SrMgAg2Si2 in P-3m1, No. 164
functional: TM
density of states N(E) averaged over approximately EF ± 0.2 eV: 0.401 states/eV per atom

Cd4SnSe5 in I4/mmm, No. 139
functional: r2SCAN
D_calc: 6.731 g/cm^3
average distance from each atom to its closest neighbor: 2.828 Å
unit-cell parameter a: 4.072 Å
unit-cell parameter c: 28.66 Å
⟨d⟩ from the Se site to its 6 NNs: 2.875 Å

RbCdIrBr4Cl2 in C2, No. 5
functional: ωB97X
theoretical minimum direct band gap: 8.384 eV

ZrPd2Ga in Fm-3m, No. 225
functional: LDA
volume: 15.7 Å³/atom